At the LDA level, the (10-10) surface of Cd6S2Se3Te [P31m] (6.4 Å film) (remark: doubtful: it includes the strain energy of another functional's geometry) shows a surface energy of 0.50 J/m².